Calculated properties

Q: What does HSE06 give for PtIn2GeO6 (R3) (+3.6% [0001] uniaxial strain)?
A: The strain energy Es is 6.216 meV atom⁻¹ and the σ (uniaxial, tension positive) is 4.963 GPa.